Within BEEF-vdW, BaMg2Au2 (I4/mmm) is found to have a formation energy of -0.6 eV/atom.

Nb3MoV8 (P-4m2) was studied in PBEsol, where its calculated band gap equals 0.0 eV.

Within HSE06, Ga5P2As2Sb (R3m) (at 1.5 gigapascals) is found to have a calculated band gap of 0.6 eV.

Pb2Sn2S3Te (Amm2) was studied in HSE06, where its calculated band gap equals 0.7 eV.

Within HSE06, Rb2HfCl2I4 (C2/m) (-0.5% [100] uniaxial strain) (remark: without LO-TO splitting) is found to have a highest zone-center phonon frequency of 287 cm-1.

HfSnO4 (P2/c) was studied in r2SCAN, where its calculated smallest direct gap equals 4.111 eV.

Within MACE-MPA-0 (machine-learned potential), ZrCu2 (P21/m) (on the lattice of ZrGe2) is found to have a lowest optical phonon at the zone centre (negative if imaginary) of 13.62 cm⁻¹.

Sn2PbSi (I-42d) (-1% [110] uniaxial strain) was studied in HSE06, where its volume equals 32 Å³/atom.